DFT results

Mn2CoAl3 in P4/mmm, -1.5% biaxial strain in the (001) plane / PBEsol+DMFT / maximum dynamically screened moment of a d shell in the paramagnetic state 2.245 Bohr magnetons / maximum equal-time d-shell moment 2.749 Bohr magnetons
L12 Fe3Ga in #221, collinear up-up-down state / r2SCAN / theoretical Eg 0.00 eV
Mn4Al3 in #139 / PET-OMat-S (machine-learned potential) / G_Hill 107.6 GPa / aggregate Young's modulus Y (VRH) 262.6 GPa / elastic stiffness coefficient c11 282.7 GPa / elastic stiffness coefficient c12 99.55 GPa / elastic stiffness coefficient c13 120.3 GPa / elastic stiffness coefficient c33 185.9 GPa
Ir4Zn3Si in #139 / PBEsol / density of states within about 0.2 eV of the Fermi energy 0.243 states/eV per atom / G_Hill 108.3 GPa / aggregate Young's modulus Y (VRH) 284.5 GPa / elastic stiffness coefficient c11 414.6 GPa / elastic stiffness coefficient c12 166.8 GPa / elastic stiffness coefficient c13 190.7 GPa